Calculated properties

We ran LDA on an ultrathin sheet of MoTiTe4 (C2/m) (1 ML) and found that its work function is 5.31 eV.